Computed values

CaTi2CN2 (P-3m1), (01-13) surface; r²SCAN; WF: 2.5 eV
ZnHfO3 (Pc); r²SCAN; E_f: -2.9 eV/atom
tetragonal Ti2Pt3Ag (P4/mmm, no. 123); r²SCAN; volume: 16 Å^3/atom
trigonal Cu2MoO3 (P3, no. 143); r²SCAN; E_f: -1.3 eV/atom
monoclinic Co2HfSnO6 (Pc, no. 7); r2SCAN+U+rVV10; theoretical density: 7.73 g/cc; decomposition energy ΔEd (compound minus competing phases): 65 meV per atom
rhombohedral Y16O21(O2)3 (R3, no. 146), spin-restricted; r²SCAN; E_f: -3.5 eV/atom
Na9ZnMn2O3F9 (R3m); r2SCAN+U; E_f: -2.7 eV/atom
Cu2ZrO3 (P-1); r²SCAN; E_f: -2.0 eV/atom